DFT results

Rb2UCl5F (Cm) by r2SCAN+U => density of states effective mass for electrons 11 mₑ, conduction band effective density of states N$_c$ at 300 K 8.6e+20 per cm³, E(next same-spin CB) − E(lowest CB) 0.00 eV, absolute energy difference between the majority- and minority-spin conduction band edges 0.78 eV, m$_h$ 29 mₑ, m$_{dh}$* 8.5 mₑ